First-principles data

According to DFT-PBEsol, the (010) surface of Sc2Fe2CSn2 (C2/m) (5.1 Å film) has a WF of 3.8 eV.
At the HSE06+D3(BJ) level, an atomically thin sheet of VTi2Hf2Se10 (C2/m) (2 layers thick) (remark: doubtful: this k-mesh is coarse for a metal) shows a WF of 6.0 eV.